First-principles data

PdSe in P42/m by PET-MAD-S 1.6 (machine-learned potential) -> formation energy from the elements -0.39 eV/atom
orthorhombic Gd2B3C2 in No. 65, (010) surface, d_slab = 20.5 Å by GGA-PBEsol -> average distance from each atom to its closest neighbor 1.766 Å, distance between the top and bottom atomic planes of the slab 19.35 Å, minimum atomic pair distance r_min 1.419 Å
Ti3GaC in C2/m, Mg substituting for Ti (next to 1 C), 1 in 18 by MS1 -> D(E) averaged from about 0.4 eV below to about 0.4 eV above EF 0.667 states/eV per atom
Pt4NiCu11 in Fmmm, Au substituting for Cu (site 5 of 5), 1 in 22 by r²SCAN -> substitution energy 0.31 eV
cubic ScPdCuSn in No. 216 by HSEsol -> D(E) averaged from about 0.2 eV below to about 0.2 eV above EF 0.261 states/eV per atom, average vF 6.425 10⁵ m/s
reidite (ZrSiO4), Se replacing Si, 1 of 4 replaced by GAM (remark: doubtful: it includes the strain energy of another functional's geometry) -> substitution energy 7.59 eV
tetragonal LaPd4Sn2 in No. 136, (001) surface, d_slab = 6.3 Å by rev-vdW-DF2 -> work function 3.93 eV
tetragonal Fe4AlSi3 in No. 123, neutral Fe vacancy, 32-atom supercell by HSE -> D(E) averaged from about 0.4 eV below to about 0.4 eV above EF 0.209 states/eV per atom
Sc2HfCu, (110)-oriented film, slab thickness of about 9 Å, indexed in the ordered cell, Cu atoms nearest the surface replaced with Au by GGA-PBEsol -> work function 3.49 eV
CaPdAlGe in R3m by GGA-PBEsol -> D(E) averaged from about 0.4 eV below to about 0.4 eV above EF 0.466 states/eV per atom
tetragonal SrAgSn6 in No. 123 by PET-MAD-S 1.6 (machine-learned potential) -> volume per atom 29.6 Å³/atom
Cr2Rh2C, (10-11)-oriented film, slab thickness of about 9 Å, indexed in the ordered cell, Cr atoms nearest the surface replaced with Mo by GGA-PBEsol -> average distance from each atom to its closest neighbor 2.181 Å, thickness d from the bottommost to the topmost atom 8.786 Å, substituent–host nearest-neighbor distance in the film 2.034 Å
cubic Mn8Fe3NiAs4 in No. 215 by PET-OMat-S (machine-learned potential) -> vt (polycrystal) 2.526 km/s, Debye temperature ΘD from the average sound velocity 370.7 K
trigonal RbMgSbBr6 in No. 149 by r²SCAN+D3(BJ) -> CBM effective mass 1.08 m_0
NaBiF6 in R-3, Ba substituting for Na, 1 in 4 by PBEsol+D3(BJ) (remark: doubtful) -> M_tot per cell 0.001 μ_B, maximum atom-resolved spin moment 0.000 μ_B
rhombohedral Zr3TiSe8 in No. 166, In replacing Zr, 1 of 6 replaced by HSE06+D3(BJ) -> theoretical maximum bandgap in the neighbourhood of the Fermi energy 0.257 eV, theoretical E_gap (HOMO-LUMO) 0.000 eV
orthorhombic Hf2Zr2CN in No. 65, Cl replacing N, 1 of 4 replaced by r²SCAN -> D(E) averaged from about 0.4 eV below to about 0.4 eV above EF 0.455 states/eV per atom
Ag2CuAl9 in P-3, neutral Cu-on-Ag antisite, 36-atom cell, from the pure elements by r²SCAN -> energy of formation -0.39 eV
cubic Mg2AuAg in No. 225, (110) surface, d_slab = 13.9 Å by WC (remark: doubtful: it includes the strain energy of another functional's geometry) -> surface energy per unit area 0.97 J/m2
trigonal HfPd2P2 in No. 164, (11-20) surface, d_slab = 3.9 Å by GGA-PBEsol -> work function 4.72 eV
tetragonal AgCu2Al in No. 99, neutral Ag on the Cu site (8-fold site), relative to the pure elements, supercell of 32 atoms by GGA-PBEsol -> energy of formation 0.43 eV
cubic TaV3Mo2Os2 in No. 224 by SevenNet-l3i5 (machine-learned potential) -> formation energy from the elements -0.34 eV/atom
tetragonal AgCuSn in No. 139, (100) surface, d_slab = 6.2 Å by PET-OMAD-S (machine-learned potential) -> surface energy per unit area 0.91 J/m2
orthorhombic Ga5P3As2 in No. 44, (010) surface, d_slab = 9.8 Å by rSCAN -> IP 5.52 eV